First-principles data

SnCd2GeP4 in I-4, germanium vacancy / r2SCAN with HSE06 band edges / transition level above valence band (+2/0): 0.26 eV / transition level below conduction band (+2/0): 1.14 eV
CdMgO2 in R-3m, aluminum substituting for magnesium / r2SCAN with HSE06 band edges / transition level above valence band (+1/0): 2.92 eV / transition level below conduction band (+1/0): 0.02 eV
monoclinic hafnium oxide in P21/c, indium substituting for hafnium complexed with indium substituting for hafnium / r2SCAN / transition level above valence band (0/-2): 0.44 eV
In3AlN4 in Cm, Mg on Al's site / r2SCAN with HSE06 band edges / transition level above valence band (0/-1): 0.05 eV / transition level below conduction band (0/-1): 1.36 eV
yttrium pentaphosphate in C2/c, interstitial oxygen / r2SCAN with HSE06 band edges / transition level above valence band (-1/-2): 2.87 eV / transition level below conduction band (-1/-2): 4.62 eV
ZnMg3Te4 in P-43m, aluminum substituting for magnesium / r2SCAN+rVV10 with HSE06 band edges (remark: further charges may be stable) / transition level above valence band (+1/-1): 2.60 eV / transition level below conduction band (+1/-1): 0.23 eV
anti-CdCl2-type cesium oxide, strontium substituting for cesium / r2SCAN+rVV10 with HSE06 band edges / transition level above valence band (+1/0): 1.73 eV / transition level below conduction band (+1/0): 0.53 eV
MgGeTe2 in R-3m, F on Te's site / r2SCAN+rVV10 with HSE06 band edges / transition level above valence band (+1/0): 0.63 eV / transition level below conduction band (+1/0): 0.00 eV
In2AgSbTe2 in Cmc21, magnesium substituting for indium / HSE06 / transition level above valence band (0/-1): 0.07 eV / transition level below conduction band (0/-1): 0.40 eV
LiCl·H2O in Cmcm, interstitial O / r2SCAN with HSE06 band edges / transition level above valence band (+2/+1): 0.33 eV / transition level below conduction band (+2/+1): 6.61 eV / transition level above valence band (+1/0): 1.02 eV / transition level below conduction band (+1/0): 5.93 eV / transition level above valence band (0/-2): 3.14 eV / transition level below conduction band (0/-2): 3.81 eV
CdCu2GeTeSe3 in Cm, germanium vacancy / r2SCAN+rVV10 with HSE06 band edges / transition level above valence band (-1/-2): 0.60 eV / transition level below conduction band (-1/-2): 0.20 eV
bixbyite In2O3 in Ia-3, C on O's site next to W on In's site / HSE06 (remark: C_O–W_In(+5) has rearranged away from the named sites; the host may rearrange around C_O–W_In(+5); C_O–W_In(+5) may not be converged; a level of C_O–W_In may be missing) / transition level above valence band (+5/+3): 1.27 eV / transition level below conduction band (+5/+3): 1.34 eV
2H-molybdenum disulfide in P63/mmc, bromine substituting for sulfur / r2SCAN+rVV10 with HSE06 band edges / transition level above valence band (+1/0): 0.99 eV / transition level below conduction band (+1/0): 0.48 eV / transition level above valence band (0/-1): 1.39 eV / transition level below conduction band (0/-1): 0.09 eV
Tc3Se4I in P21/c, tellurium substituting for iodine / r2SCAN+rVV10 with HSE06 band edges / transition level above valence band (+1/0): 0.00 eV / transition level below conduction band (+1/0): 1.44 eV / transition level above valence band (0/-1): 1.05 eV / transition level below conduction band (0/-1): 0.39 eV
aluminum nitride, carbon substituting for nitrogen complexed with sulfur substituting for nitrogen / HSE06 (remark: at or just beyond a band edge in HSE06) / transition level above valence band (0/-1): 5.70 eV / transition level below conduction band (0/-1): -0.10 eV
Ca2P2S6 in P21/c, interstitial H / DD-RSH-CAM (remark: further charges may be stable) / transition level above valence band (+1/-1): 2.80 eV / transition level below conduction band (+1/-1): 2.12 eV
α-tin monoxide, antimony substituting for tin / HSE06 (remark: further charges may be stable) / transition level above valence band (+1/0): 0.30 eV / transition level below conduction band (+1/0): 0.01 eV
γ-tellurium dioxide, interstitial hydrogen / HSE06 / transition level above valence band (+1/-1): 3.33 eV / transition level below conduction band (+1/-1): 0.92 eV
garnet-type Zn3Ca3Te2O12, calcium antisite on the zinc site / r2SCAN with HSE06 band edges / transition level above valence band (+1/0): 0.75 eV / transition level below conduction band (+1/0): 3.48 eV
Y4Si2O7S3 in I41/amd, silicon vacancy / HSE06 / transition level above valence band (-2/-4): 1.77 eV / transition level below conduction band (-2/-4): 1.76 eV
ScAgCaS3 in P21/m, calcium antisite on the scandium site / r2SCAN with HSE06 band edges / transition level above valence band (0/-1): 0.02 eV / transition level below conduction band (0/-1): 1.54 eV
defect chalcopyrite zinc aluminum telluride, tellurium vacancy / r2SCAN+rVV10 with HSE06 band edges (remark: further charges may be stable) / transition level above valence band (+2/0): 0.56 eV / transition level below conduction band (+2/0): 1.88 eV / transition level above valence band (0/-2): 1.67 eV / transition level below conduction band (0/-2): 0.78 eV
ErNaS2 in R-3m, sulfur vacancy / HSE06 (remark: further charges may be stable; 4f levels left out) / transition level above valence band (+2/+1): 2.00 eV / transition level below conduction band (+2/+1): 1.25 eV / transition level above valence band (+1/0): 2.78 eV / transition level below conduction band (+1/0): 0.48 eV
Y4BaSi5O17 in P21/m, yttrium antisite on the barium site / r2SCAN with HSE06 band edges / transition level above valence band (+1/0): 5.73 eV / transition level below conduction band (+1/0): 0.91 eV